Q: What does r2SCAN+rVV10 give for InCl<sub>3</sub> adsorbate on a bare silicon (100) substrate, p(2×2) buckled-dimer surface (coverage 0.85 per nm², intact) (remark: partly dissociated, with a bond stretched by over 18%; at best metastable, as a reacted form is lower in r2SCAN+rVV10)?
A: The vacuum level shift ΔE<sub>vac</sub> due to adsorption is 0.61 eV.